DFT results

cyclo[C(CHCH)CCHCHCHCH]* + O* → cyclo[C(CHCH)CCCHCHCH]* + OH* on Mo(321) was studied in rev-vdW-DF2, where its C-H distance in the transition state (breaking bond) equals 1.53 Å, its H-O distance in the transition state (forming bond) equals 1.27 Å, its magnitude of the transition state's imaginary frequency (rigid slab) equals 1479 cm-1, its net Bader charge on the adsorbate in the transition state equals -3.11 e and its zero-point correction to the forward barrier equals -0.10 eV.